DFT results

PBEsol run on Ir₂Sn₃ (#194) finished: crystallographic density Dx = 12.05 g cm⁻³, formation energy with respect to competing phases = 35 meV atom⁻¹, density of states at the Fermi energy = 0.34 per eV per atom
the single-layer tool (HSE06, on r2SCAN+rVV10's structure) run on Bi₃AsS₆ (#11) finished: HSE06 band gap of the free-standing monolayer = 1.69 eV